## MgAu2Sn in Fm-3m, (110) surface, 9.5 Å film
DFT-HSE06 results
density of states N(E) averaged over approximately EF ± 0.2 eV: 0.304 states/eV per atom

## Sn2HgBi2 in P-1, (100) surface, 13.2 Å film
DFT-HSE06 results
density of states N(E) averaged over approximately EF ± 0.2 eV: 0.397 states/eV per atom

## strontium palladium nickel arsenide Sr2PdNiAs4 in #38
DFT-r2SCAN results
density of states N(E) averaged over approximately EF ± 0.2 eV: 0.360 states/eV per atom

## Mg2Y3Au2AgIn (1 1 0) in #38, 3.8 Å thin film
DFT-PBEsol results
density of states N(E) averaged over approximately EF ± 0.2 eV: 1.102 states/eV per atom

## V-Fe-Pt compound V2FePt3, (010) slab, film thickness ca. 11 Å, Miller indices {110} in the underlying tetragonal lattice, Pd substitution at the outermost Pt positions
DFT-PBEsol results
remark: doubtful
density of states N(E) averaged over approximately EF ± 0.2 eV: 1.080 states/eV per atom
spin polarization near the Fermi level: -35.24 %
maximum atom-resolved spin moment: 2.285 Bohr magnetons

## manganese phosphide Mn3P in #63, (0 0 1) face, 8.6 Å thin film
r2SCAN+rVV10 results
remark: not the ground state
density of states N(E) averaged over approximately EF ± 0.2 eV: 0.553 states/eV per atom
spin polarization near the Fermi level: -1.15 %
maximum atom-resolved spin moment: 4.035 Bohr magnetons

## Mg-Rh-Pd compound Mg5Rh4Pd in #123, (1 1 0) face, 8.8 Å thin film
DFT-HSE06 results
remark: doubtful
density of states N(E) averaged over approximately EF ± 0.2 eV: 0.301 states/eV per atom

## Ca-Pd compound Ca2Pd3 in #127, (1 0 0) face, 3.5 Å thin film
DFT-HSE06 results
density of states N(E) averaged over approximately EF ± 0.2 eV: 0.376 states/eV per atom

## Hf-Rh-In compound Hf4RhIn in #123, (1 1 0) face, 4.6 Å thin film
DFT-r2SCAN results
density of states N(E) averaged over approximately EF ± 0.2 eV: 0.963 states/eV per atom

## L21 GdCu2In (1 1 0), 9.3 Å thin film
DFT (LDA) results
density of states N(E) averaged over approximately EF ± 0.2 eV: 0.799 states/eV per atom
spin polarization near the Fermi level: -25.50 %
maximum atom-resolved spin moment: 6.934 Bohr magnetons

## ordered Cs0.5Na0.5CdSb in #164
DFT-PBEsol results
density of states N(E) averaged over approximately EF ± 0.2 eV: 0.070 states/eV per atom
polycrystalline shear modulus in the Voigt-Reuss-Hill approximation: 15.75 GPa
VRH-averaged elastic modulus E: 39.40 GPa
elastic tensor component C11: 68.16 GPa
elastic tensor component C12: 22.13 GPa
elastic tensor component C13: 12.98 GPa

## Ni-Al compound NiAl12 in #204, (0 0 1) face, 7.5 Å thin film
DFT-PBEsol results
remark: doubtful
density of states N(E) averaged over approximately EF ± 0.2 eV: 0.409 states/eV per atom

## Ta-Au compound TaAu5 in #189, (10-10) face, 4.3 Å thin film
DFT-PBEsol results
density of states N(E) averaged over approximately EF ± 0.2 eV: 1.240 states/eV per atom

## Y-Ni-Zn compound Y2NiZn, (110) slab, ≈10 Å thick, Y → Cu substitution at the outermost Y sites
DFT-HSE06 results
density of states N(E) averaged over approximately EF ± 0.2 eV: 0.358 states/eV per atom

## LuPo in Fm-3m, (110) surface, 6.5 Å film
DFT-r2SCAN results
remark: doubtful
density of states N(E) averaged over approximately EF ± 0.2 eV: 0.823 states/eV per atom

## Nb-Ir compound Nb8Ir in #139, (1 0 0) face, 9.7 Å thin film
DFT-PBEsol results
density of states N(E) averaged over approximately EF ± 0.2 eV: 1.175 states/eV per atom

## platinum boride Pt2B in #58, (0 1 0) face, 5.6 Å thin film
vdW-DF3-opt1 results
remark: doubtful
density of states N(E) averaged over approximately EF ± 0.2 eV: 0.525 states/eV per atom

## titanium indium oxide Ti6In2O in #164
DFT-PBEsol results
density of states N(E) averaged over approximately EF ± 0.2 eV: 1.109 states/eV per atom

## BaPdSbO6 (11-20) in #149, 5.3 Å thin film
mBEEF results
density of states N(E) averaged over approximately EF ± 0.2 eV: 0.634 states/eV per atom

## Ta-W-Mo compound Ta3WMo2 in #65, (1 0 0) face, 4.6 Å thin film
DFT-HSE06 results
density of states N(E) averaged over approximately EF ± 0.2 eV: 0.998 states/eV per atom

## Zr3Ag5, (110) film, about 7 Å thick, with Mg for the outermost Ag
optB88-vdW results
density of states N(E) averaged over approximately EF ± 0.2 eV: 0.862 states/eV per atom

## Mg-Au-Ag compound MgAuAg3 in #63, (0 0 1) face, 8.1 Å thin film
DFT-r2SCAN results
density of states N(E) averaged over approximately EF ± 0.2 eV: 0.335 states/eV per atom

## Sc4CNO2 (1 0 0) in #139, 9.0 Å thin film
DFT-PBEsol results
density of states N(E) averaged over approximately EF ± 0.2 eV: 0.158 states/eV per atom

## BaLa2Pt in R-3m, (11-20) surface, 6.3 Å film
r2SCAN+SOC results
density of states N(E) averaged over approximately EF ± 0.2 eV: 1.796 states/eV per atom